According to PBEsol, the neutral N self-interstitial in HfN8Nb2Ti5 in I4/mmm (32-atom cell, from the pure elements) has a defect formation energy of 3.41 eV.
At the rMS-RPBEl level, a neutral Bi vacancy in BiGaSnTe in R3m (28-atom cell, from the pure elements) (remark: doubtful: it includes the strain energy of another functional's geometry) shows a defect formation energy of 0.32 eV.
At the PET-OMat-S (machine-learned potential) level, a neutral Zr vacancy in ZrCrGe in P31m (27-atom cell, from the pure elements) shows a defect formation energy of 3.67 eV.
According to LDA, a neutral P monovacancy (site 2 of 2) in KMg2NaP2 in P4mm (24-atom cell, from the pure elements) (remark: doubtful) has a defect formation energy of 3.58 eV.
At the SevenNet-0 (machine-learned potential) level, a neutral S monovacancy (site 2 of 2) in SSeTeZn3 in Pm (24-atom cell, from the pure elements) shows a defect formation energy of 3.16 eV.
According to r2SCAN, neutral antisite Ir on the Ge sublattice (site 1 of 2) in Ge4Ir4LaSr in P4/mmm (30-atom cell, from the pure elements) has a defect formation energy of 1.04 eV.
At the r2SCAN+D3(BJ) level, a neutral In monovacancy (site 4 of 7) in GaIn7S2Se6 in P1 (32-atom cell, from the pure elements) shows a defect formation energy of 2.66 eV.
At the PET-OMat-S (machine-learned potential) level, a neutral C monovacancy (site 1 of 3) in C3NTi3V in R3m (32-atom cell, from the pure elements) shows a defect formation energy of 0.97 eV.
According to LDA, a neutral C interstitial in Mg2BiO4 in I41/amd (28-atom cell, from the pure elements) (remark: doubtful: it includes the strain energy of another functional's geometry) has a defect formation energy of -0.04 eV.
At the HSE06 level, a neutral In monovacancy (site 1 of 2) in In3Mg12Pt in P4/mmm (32-atom cell, from the pure elements) (remark: doubtful: it includes the strain energy of another functional's geometry) shows a defect formation energy of 1.38 eV.
At the PBEsol level, a neutral F interstitial in Mg2S3TeZn2 in P3m1 (32-atom cell, from the pure elements) shows a defect formation energy of -3.96 eV.
At the mBEEF level, a neutral O vacancy in hexagonal LaH3O3 in P63/m (28-atom cell, from the pure elements) (remark: doubtful: it includes the strain energy of another functional's geometry) shows a defect formation energy of 4.07 eV.
At the PBEsol+D3(BJ) level, a neutral S monovacancy in AgAl2LiS4 in I-42m (40-atom cell, from the pure elements) (remark: doubtful: it includes the strain energy of another functional's geometry) shows a defect formation energy of 3.59 eV.
At the HSE06 level, a neutral S monovacancy in S2SiTe3Y6 in C2/m (36-atom cell, from the pure elements) (remark: doubtful: it includes the strain energy of another functional's geometry) shows a defect formation energy of 4.91 eV.
According to LAK, a neutral Cr-on-Al antisite in Cr6AlP in Pm-3 (32-atom cell, from the pure elements) (remark: doubtful: it includes the strain energy of another functional's geometry) has a defect formation energy of 1.91 eV.
At the HSE06 level, the neutral O self-interstitial in AsCu2O4 in I41/amd (28-atom cell, from the pure elements) (remark: doubtful: it includes the strain energy of another functional's geometry) shows a defect formation energy of 0.46 eV.
According to SevenNet-0 (machine-learned potential), a neutral Sb monovacancy in SbTeY2 in R-3m (28-atom cell, from the pure elements) has a defect formation energy of 3.23 eV.
According to GAM, a neutral Sc monovacancy (site 1 of 2) in In3N8Sc3Y2 in Cmm2 (32-atom cell, from the pure elements) (remark: doubtful: it includes the strain energy of another functional's geometry) has a defect formation energy of 6.85 eV.
According to r2SCAN, neutral antisite Ni on the Ag sublattice in AgAl5Ni4 in P4/mmm (40-atom cell, from the pure elements) has a defect formation energy of -0.69 eV.
According to PBEsol, a neutral Pd interstitial in YPd2Sn in P63/mmc (32-atom cell, from the pure elements) has a defect formation energy of -0.23 eV.
At the BLYP level, a neutral O monovacancy in Ba2O6RuTi in I4/mmm (30-atom cell, from the pure elements) (remark: doubtful: it includes the strain energy of another functional's geometry) shows a defect formation energy of 4.00 eV.
At the HSE06 level, a neutral Hf vacancy (site 4 of 4) in Hf4Zr2C3N3 in Pmm2 (24-atom cell, from the pure elements) (remark: doubtful: it includes the strain energy of another functional's geometry) shows a defect formation energy of 5.05 eV.
According to r2SCAN+SOC, a neutral Ti monovacancy in C2N2Nb3Ti in R3m (32-atom cell, from the pure elements) has a defect formation energy of 4.92 eV.
According to r2SCAN+SOC, a neutral In monovacancy (site 3 of 3) in AuIn3Pd4 in P4/mmm (32-atom cell, from the pure elements) (remark: doubtful: it includes the strain energy of another functional's geometry) has a defect formation energy of 1.28 eV.
According to HSE06, a neutral Ni monovacancy in B2MoNi in P21/m (32-atom cell, from the pure elements) (remark: doubtful: it includes the strain energy of another functional's geometry) has a defect formation energy of 1.72 eV.
At the PBEsol level, a neutral P monovacancy (site 4 of 4) in HfP4Zr3 in P3m1 (32-atom cell, from the pure elements) shows a defect formation energy of 4.00 eV.
At the MACE-MPA-0 (machine-learned potential) level, a neutral H interstitial in Ru3Sn2S2 in R-3m (28-atom cell, from the pure elements) shows a defect formation energy of 0.28 eV.
According to r2SCAN, a neutral S monovacancy (site 1 of 3) in Cd2Mg2S3Se in R3m (32-atom cell, from the pure elements) has a defect formation energy of 4.00 eV.
At the r2SCAN level, a neutral Y vacancy in FrY2F7 in Cmmm (30-atom cell, from the pure elements) shows a defect formation energy of 20.45 eV.
According to LDA, a neutral P monovacancy in BGaNP in Pmc21 (32-atom cell, from the pure elements) (remark: doubtful: it includes the strain energy of another functional's geometry) has a defect formation energy of 3.23 eV.
According to r2SCAN, neutral antisite Pd on the Sn sublattice in LaPdSn in P31m (27-atom cell, from the pure elements) has a defect formation energy of 0.79 eV.
According to PET-MAD-S 1.6 (machine-learned potential), a neutral Zn-on-Te antisite (site 3 of 3) in Cd7ZnSe5Te3 in Pm (32-atom cell, from the pure elements) has a defect formation energy of 3.24 eV.